SevenNet-0 (machine-learned potential) run on RbCuInF6 [P-31m] finished: transverse speed of sound in a polycrystal = 1.396 km/s, elastic Debye temperature = 175.6 K
MACE-MPA-0 (machine-learned potential) run on Cu3AgO4 [No. 65] finished: transverse speed of sound in a polycrystal = 1.803 km/s, elastic Debye temperature = 265.7 K
r2SCAN meta-GGA run on B19 Mg0.5Cd0.5 finished: transverse speed of sound in a polycrystal = 2.125 km/s, elastic Debye temperature = 256.6 K
PET-OMat-S (machine-learned potential) run on ordered Zr0.5Ti0.5Co [No. 131] finished: transverse speed of sound in a polycrystal = 2.512 km/s, elastic Debye temperature = 342.4 K